Computed values

We ran BEEF-vdW on a (100)-oriented surface of SrPdNiGa5 (Imm2) (10.0 Å thick film) and found that its DOS near E_F (about ±0.2 eV) is 0.479 states/eV per atom. We ran HSE12s on a (100)-oriented surface of V2MoB4 (Immm) (6.0 Å thick film) and found that its DOS near E_F (about ±0.2 eV) is 0.333 states/eV per atom. When NbRh2Zn (I4/mmm) is calculated with MVS, the DOS near E_F (about ±0.2 eV) is 0.378 states/eV per atom and the avg. Fermi velocity v_F is 5.539 10⁵ m/s. When a (10-10)-oriented surface of Mg4Rh2PtAu (R-3m) (3.8 Å thick film) is calculated with r2SCAN+SOC (remark: doubtful), the DOS near E_F (about ±0.2 eV) is 0.472 states/eV per atom. We ran WC on a (110) film of Zr2NbAg (about 7 Å thick, with Li for the outermost Ag) and found that its DOS near E_F (about ±0.2 eV) is 1.356 states/eV per atom. When a (11-20)-oriented surface of LaZrNi2Ge2 (P-3m1) (6.3 Å thick film) is calculated with vdW-DF-C09, the DOS near E_F (about ±0.2 eV) is 1.014 states/eV per atom. When a (010)-oriented surface of VMoO5 (Cm) (5.6 Å thick film) is calculated with r²SCAN, the DOS near E_F (about ±0.2 eV) is 0.213 states/eV per atom. When a (110) film of ScSbSe (thickness t ≈ 11 Å (ordered-cell indices)) is calculated with LDA, the DOS near E_F (about ±0.2 eV) is 0.447 states/eV per atom. We ran r2SCAN+rVV10 on Ti3Co2Cu3 (P-62m) and found that its DOS near E_F (about ±0.2 eV) is 0.570 states/eV per atom. We ran HSE06 on a (010)-oriented surface of SrY2Ni4Ga2 (C2/m) (8.1 Å thick film) and found that its DOS near E_F (about ±0.2 eV) is 0.585 states/eV per atom. We ran r²SCAN on the (11-20) surface of CrTiSiN (R3m) (5.8 Å film) and found that its DOS near E_F (about ±0.2 eV) is 0.512 states/eV per atom and its spin polarization near the Fermi level is -6.86 %. When the (100) surface of Sc4SbTe3 (I4/mmm) (8.7 Å film) is calculated with r2SCAN+SOC, the DOS near E_F (about ±0.2 eV) is 0.610 states/eV per atom. We ran HSE06 on a (10-10) film of CaMgAu2 (thickness t ≈ 9 Å (ordered-cell indices)) and found that its DOS near E_F (about ±0.2 eV) is 0.348 states/eV per atom. We ran r²SCAN on a (010) film of Nb3Pd (about 9 Å thick ({110} on the underlying cubic axes), with V for the outermost Nb) (remark: doubtful) and found that its DOS near E_F (about ±0.2 eV) is 0.967 states/eV per atom, its spin polarization near the Fermi level is 4.40 % and its largest local spin magnetic moment μ_spin is 2.368 μB. When the (0001) surface of HgBi2 (P-3m1) (10.7 Å film) is calculated with GGA-PBEsol, the DOS near E_F (about ±0.2 eV) is 0.824 states/eV per atom. We ran r2SCAN+D3(BJ)-ATM on the (100) surface of SnTe5 (P2/m) (11.0 Å film) and found that its DOS near E_F (about ±0.2 eV) is 0.558 states/eV per atom. When the (11-20) surface of Sc4InGeC2 (P-6m2) (8.2 Å film) is calculated with r²SCAN (remark: doubtful), the DOS near E_F (about ±0.2 eV) is 0.373 states/eV per atom. When Zr3Ti2Ag (P4/mmm) is calculated with r2SCAN+SOC, the DOS near E_F (about ±0.2 eV) is 1.105 states/eV per atom. When Au3Cu (R-3m) is calculated with HSE06, the DOS near E_F (about ±0.2 eV) is 0.234 states/eV per atom and the avg. Fermi velocity v_F is 14.54 10⁵ m/s. We ran r²SCAN on a (100)-oriented surface of La2Sc2Sb2P (I4/mmm) (9.6 Å thick film) and found that its DOS near E_F (about ±0.2 eV) is 1.129 states/eV per atom. We ran AM05 on a (100)-oriented surface of Ba3Pd7In2 (C2/m) (14.0 Å thick film) and found that its DOS near E_F (about ±0.2 eV) is 0.488 states/eV per atom. We ran N12 on Cr2ZnC (R-3m) and found that its DOS near E_F (about ±0.2 eV) is 1.022 states/eV per atom and its avg. Fermi velocity v_F is 2.303 10⁵ m/s. We ran GGA-PBEsol on a (100)-oriented surface of HfTa4Si3 (I4/mcm) (10.0 Å thick film) and found that its DOS near E_F (about ±0.2 eV) is 0.688 states/eV per atom. We ran GGA-PBEsol on Co3Al4 (R-3m) and found that its DOS near E_F (about ±0.2 eV) is 0.702 states/eV per atom.